Computed values

Within anisotropic Eliashberg theory in PBEsol, rhombohedral La₂YMg₂ (R3̄m) is found to have a superconducting transition temperature from anisotropic Eliashberg theory of 0.5 K.
trigonal Ti₂Nb₂C₃Cl₂ (P3̄m1) was studied in anisotropic Eliashberg theory in PBEsol, where its superconducting transition temperature from anisotropic Eliashberg theory equals 1.8 K.
Within anisotropic Eliashberg theory in PBEsol, rhombohedral La₆YCd (R32) (remark: relaxed again into space group Fm-3m) is found to have a superconducting transition temperature from anisotropic Eliashberg theory of 5.4 K.
cubic Sc₈O₇ (Fm3̄m) was studied in anisotropic Eliashberg theory in PBEsol, where its superconducting transition temperature from anisotropic Eliashberg theory equals 17.5 K.